{"compound": "PdNi5", "space_group": "#187", "method": "r2SCAN meta-GGA", "atomic volume [Å^3/atom]": 11}
{"compound": "CdZn3Se4", "space_group": "#6", "system": "on the lattice of MgZn3Se4", "method": "r2SCAN meta-GGA", "average distance from each atom to its closest neighbor [angstrom]": 2.454, "mean Cd-site bond distance (CN = 4) [angstrom]": 2.600}
{"compound": "GaAl2BN4", "space_group": "I-42m", "system": "-2% biaxial strain in the (001) plane", "method": "DFT (PBEsol)", "atomic volume [Å^3/atom]": 9}
{"compound": "Y2H2ClI3", "space_group": "#156", "method": "rVV10", "compression modulus [GPa]": 30}
{"compound": "Hf4O", "space_group": "#221", "method": "HSE06 hybrid DFT", "electronic density of states near the Fermi level (within about 0.2 eV) [states/eV per atom]": 0.473, "Hill-averaged shear modulus G_H [GPa]": 93.59, "VRH-averaged elastic modulus E [GPa]": 231.1, "elastic stiffness c11 [GPa]": 231.6, "elastic stiffness c12 [GPa]": 102.1, "elastic stiffness c44 [GPa]": 119.8}
{"compound": "SiGe", "space_group": "#24", "method": "r2SCAN meta-GGA", "E_f [eV/atom]": 0.0}
{"compound": "Mg3CdZn4S8", "space_group": "#156", "method": "r2SCAN meta-GGA", "E_f [eV/atom]": -1.2}
{"compound": "Ag4CdN2", "space_group": "R-3m", "method": "PET-OMAD-S (machine-learned potential)", "E_f [eV/atom]": 0.9}
{"compound": "Ir2AlSi", "space_group": "Fm-3m", "method": "r²SCAN+rVV10", "electronic density of states near the Fermi level (within about 0.2 eV) [states/eV per atom]": 1.014, "average electron speed at the Fermi level [10⁵ m/s]": 2.806}
{"compound": "Zr2MoPd", "space_group": "P4/mmm", "system": "on the lattice of Ta2MoPd", "method": "DFT (PBEsol)", "electronic density of states near the Fermi level (within about 0.2 eV) [states/eV per atom]": 0.580, "average electron speed at the Fermi level [10⁵ m/s]": 3.538}
{"compound": "AlGa2NAs2", "space_group": "Imm2", "method": "HSE06 hybrid DFT", "atomic volume [Å^3/atom]": 18}
{"compound": "W2IrRu", "space_group": "#123", "method": "DFT (PBEsol)", "elastic stiffness c13 [GPa]": 253.6, "elastic stiffness c33 [GPa]": 543.3, "elastic stiffness c44 [GPa]": 208.9, "Drude ħω_p (rms average over x, y and z) [eV]": 7.702, "ħω_p,ab [eV]": 8.313, "c-axis unscreened plasma energy [eV]": 6.304}
{"compound": "CsMg4P3", "space_group": "#123", "method": "r2SCAN meta-GGA", "theoretical density [g/cm³]": 2.655, "average distance from each atom to its closest neighbor [angstrom]": 2.718, "lattice parameter along the a axis [angstrom]": 4.372, "cell length c [angstrom]": 10.57, "mean first-shell distance at the P site [angstrom]": 2.621}
{"compound": "Cu3Pt", "space_group": "#221", "method": "OFR2", "electronic density of states near the Fermi level (within about 0.2 eV) [states/eV per atom]": 0.468}
{"compound": "InSnCu4", "space_group": "#216", "method": "HSE06 hybrid DFT", "compression modulus [GPa]": 97}
{"compound": "wurtzite magnesium telluride", "space_group": "#186", "system": "-3% uniaxial strain along [11-20], other dimensions held", "method": "BLYP", "remark": "without LO-TO splitting", "highest Γ-point phonon frequency [cm^-1]": 261}